Calculations on a (1 1 0)-oriented surface of Ti3Ir intermetallic (Fm-3m) (8.8 Å thin film) with r2SCAN+SOC yield a work function of 4.31 eV.
With vdW-DF3-opt2, we obtain for a (10-10)-oriented surface of Ni3Cu5In4 intermetallic (P-3m1) (11.1 Å thin film) a work function of 4.63 eV.
With DFT (PBEsol), we obtain for a (10-10)-oriented surface of Pt8Ag intermetallic (P-31m) (8.3 Å thin film) a work function of 5.40 eV.
With DFT (PBEsol), we obtain for a (11-20)-oriented surface of CrWN2 (chromium tungsten nitride) (R3m) (4.3 Å thin film) (remark: not the ground state) a work function of 4.36 eV.
With hybrid DFT (HSE06), we obtain for a (10-10)-oriented surface of Sc6PtSe2 (scandium platinum selenide) (P-62m) (6.5 Å thin film) a work function of 3.18 eV.
Calculations on a (10-10)-oriented surface of Fe5Sn intermetallic (P-3m1) (7.1 Å thin film) with DFT (PBEsol) yield a work function of 4.24 eV.
With DFT (PBEsol), we obtain for the (100) surface of Fe2Co5Si (Pbam) (9.6 Å film) a work function of 4.31 eV.
Calculations on a (10-10)-oriented film of Pt3GeBi5 (ca. 11 Å thick, in the ordered crystal's own setting, outermost Bi sites occupied by Sb) with hybrid DFT (HSE06) (remark: doubtful: this k-mesh is coarse for a metal) yield a work function of 4.66 eV.